Computed values

- monoclinic HfO2, oxygen-site sulfur paired with hafnium-site tungsten (SO–WHf), charge +1, spin 1/2, on the O site with 4 Hf at a mean 2.20 Å, about C1 symmetry, nucleus: Hf with 6 O at 2.00 to 2.36 Å and 1 S at 2.48 Å, 3.77 Å from the atom with the most spin: PBEsol on HSE06 geometries (remark: hardly checked against measurements for such a metal; the isotropic part lacks core polarization) A_iso(¹⁷⁷Hf) 16.9 MHz, ¹⁷⁷Hf anisotropic hyperfine parameter b (A∥ = a + 2b) 0.97 MHz